Simulation summary

C5H7N3O4 (P-1); r²SCAN+rVV10; average Bader volume of C 8.6 Å3; average Bader volume of H 4.6 Å3; average Bader volume of O 16.5 Å3; average Bader volume of N 11.0 Å3
Cu6Ga (R-3); r2SCAN; average Bader volume of Cu 11.8 Å3; average Bader volume of Ga 12.9 Å3
GdBiCu2O2Se2 (P4mm); r2SCAN; average Bader volume of Gd 15.4 Å3; average Bader volume of Bi 18.9 Å3; average Bader volume of Cu 13.2 Å3; average Bader volume of O 12.4 Å3; average Bader volume of Se 25.2 Å3
NH4Zn(HPO4)(H2PO4) (P21/c); r²SCAN+rVV10; average Bader volume of N 14.8 Å3; average Bader volume of H 2.0 Å3; average Bader volume of Zn 10.9 Å3; average Bader volume of P 2.8 Å3; average Bader volume of O 16.9 Å3
RbCeSeS (R3m); r²SCAN+rVV10; average Bader volume of Rb 28.6 Å3; average Bader volume of Ce 21.3 Å3; average Bader volume of Se 39.4 Å3; average Bader volume of S 35.6 Å3
Hf4PtAl (I422); r2SCAN; average Bader volume of Hf 18.6 Å3; average Bader volume of Pt 27.3 Å3; average Bader volume of Al 17.0 Å3
MgIn5Ga (P4/mmm); r2SCAN; average Bader volume of Mg 8.6 Å3; average Bader volume of In 28.6 Å3; average Bader volume of Ga 22.0 Å3
IrPtGe6S2 (P-1); r2SCAN; average Bader volume of Ir 22.2 Å3; average Bader volume of Pt 22.6 Å3; average Bader volume of Ge 17.1 Å3; average Bader volume of S 22.7 Å3
Nd4GeO8 (Pnma); r2SCAN; average Bader volume of Nd 16.8 Å3; average Bader volume of Ge 8.2 Å3; average Bader volume of O 14.9 Å3
EuScIn6 (P4/mmm); r2SCAN; average Bader volume of Eu 20.1 Å3; average Bader volume of Sc 13.6 Å3; average Bader volume of In 26.7 Å3
K3LuF6 (C2/m); r2SCAN; average Bader volume of K 20.6 Å3; average Bader volume of Lu 11.7 Å3; average Bader volume of F 18.3 Å3
TaPd6Te (P4/mmm); r2SCAN; average Bader volume of Ta 12.7 Å3; average Bader volume of Pd 16.0 Å3; average Bader volume of Te 20.8 Å3
MgSn2O5 (Cmcm); r2SCAN; average Bader volume of Mg 4.9 Å3; average Bader volume of Sn 10.5 Å3; average Bader volume of O 15.5 Å3
Ho3CuSiS7 (P63); r2SCAN; average Bader volume of Ho 15.2 Å3; average Bader volume of Cu 12.5 Å3; average Bader volume of Si 5.3 Å3; average Bader volume of S 24.8 Å3
La2Ni4GaGe3 (P-4m2); r2SCAN; average Bader volume of La 20.5 Å3; average Bader volume of Ni 14.9 Å3; average Bader volume of Ga 15.7 Å3; average Bader volume of Ge 18.3 Å3
Mg8Zn2Ga (C2/m); r2SCAN; average Bader volume of Mg 9.0 Å3; average Bader volume of Zn 49.0 Å3; average Bader volume of Ga 50.0 Å3